Within r2SCAN, triclinic In<sub>3</sub>C<sub>2</sub> in #2 is found to have a mean atomic volume of 20.4 Å^3/atom.
Within r2SCAN, tetragonal Fe<sub>2</sub>CaAs<sub>2</sub> in #139 is found to have a maximum atomic magnetic moment μ<sub>max</sub> of 2.80 μ_B, a magnetic polarization J of 0.00 T, a magnitude of the spin polarisation of the Fermi-level density of states of 0.00 % and a ferromagnetic stabilization energy relative to the lowest competing magnetic order of -140.5 meV per magnetic atom. Experimentally, it has an ordered moment of 0.8 μB (for Fe).
tetragonal AuV<sub>2</sub>Ge in #139 was studied in PET-OMat, harmonic, on a structure that the potential relaxed and DFT didn't, where its lowest Γ-point optical phonon frequency from a machine-learned potential (negative if imaginary) equals 131 cm^-1, its ML-potential frequency of the top Gamma-point phonon excluding the LO shift equals 268 cm^-1, its lowest cell-doubling zone-boundary phonon frequency (MLIP, imaginary modes shown as negative) equals 64 cm^-1, its imaginary soft-mode frequency from an ML potential (most negative value, 0 if none) equals 0 cm^-1, its MLIP maximum phonon frequency equals 289 cm^-1 and its first moment of the normalised phonon DOS from a machine-learned potential equals 167 cm^-1.
Within r2SCAN, trigonal AlFeLiH<sub>6</sub>(11-20) surface in #149 (spin polarisation off) is found to have an E<sub>surf</sub> of 0.17 J/m².
monoclinic Ni<sub>3</sub>FeGe<sub>4</sub> in #6 was studied in r2SCAN, where its lowest optical phonon frequency at Γ equals 107 cm^-1 and its highest zone-centre vibrational wavenumber excluding the longitudinal-optical (LO) shift equals 303 cm^-1.
Within r²SCAN+DMFT at 600 K with a fixed double counting, rhombohedral Mo<sub>7</sub>Sr<sub>9</sub>O<sub>24</sub> in #148 (double counting: fixed, bands: r2scan, kelvin: 600) is found to have a spectral weight on magnetic ions normalised to the total at the poorer edge of the DMFT energy gap, assigned 0 if there is no gap or a broad band sets it of 0.00 %.
Within r²SCAN+U, tetragonal FeCaO<sub>2</sub> in #141 is found to have a maximum atomic magnetic moment μ<sub>max</sub> of 3.37 μ_B and a magnetic polarization J of 0.00 T.
orthorhombic RuNaO<sub>3</sub> in #62 was studied in r2SCAN, where its shear modulus μ equals 98 GPa and its Young's modulus E equals 244 GPa.